DFT results

| formula | symmetry | case | method | remark | result |
|---|---|---|---|---|---|
| Lu₂Cu₂SrPbS₆ | Amm2, #38 | +0.75% uniaxial strain along [100] | HSE06 | - | theoretical min. direct gap 2.691 eV; hole effective mass mh* harmonically averaged over directions 1.444 m_e; E_strain 0.369 meV/atom; uniaxial stress (tension positive) 0.734 GPa |
| Au9AgIn2 | I4/mmm | I4/mmm order with 67% unlike pairs | r²SCAN | - | cell volume per atom 18.1 Å³/atom |
| Pt₂CuAl | P2/m, #10 | -1% uniaxial strain along [001] | GGA-PBEsol | - | density of states N(E) averaged over approximately EF ± 0.2 eV 0.506 states/eV per atom; average Fermi velocity 4.886 10⁵ m/s; E_strain 0.620 meV/atom; uniaxial stress (tension positive) -1.274 GPa |
| Ti₅Co₂ | C2/c, #15 | at 15 GPa | MS1 | doubtful: the average over energy may be far from the value at the Fermi level itself, and can even change the other way | density of states N(E) averaged over approximately EF ± 0.4 eV 0.949 states/eV per atom |
| MnFe3Co2Pt4 | Pmm2 | - | r²SCAN | - | E_form -0.22 eV/atom |
| Cs₃KRb₂O₆ | Imm2, #44 | +1.2% biaxial strain in the (001) plane | GGA-PBEsol | - | average electron effective mass 0.60 m_e |
| Hf2Nb2WC5 | R3m | - | HSE12s | - | theoretical E_gap 0.00 eV |
| Cu₂HgZrS₂Te₂ | C2, #5 | -1.5% uniaxial strain along [001] | PET-OMat-S (machine-learned potential) | - | cell volume per atom 25.8 Å³/atom |
| TaCo | Pm-3m | -2% biaxial strain in the (001) plane | r²SCAN+SOC | not the ground state | magnetic moment 0.92 μ_B/atom |
| Sn3Te4 | R-3m | +1.5% biaxial strain in the (0001) plane | LDA | - | density of states N(E) averaged over approximately EF ± 0.2 eV 0.321 states/eV per atom; E_strain 3.168 meV/atom; mean biaxial stress (tension positive) 1.039 GPa |
| copper antimony ditelluride (CuSbTe₂) | Amm2, #38 | - | GGA-PBEsol | - | E_form 0.01 eV/atom |
| Na₆PNbS₈ | P-4m2, #115 | - | HSE06 | - | theoretical min. direct gap 3.796 eV |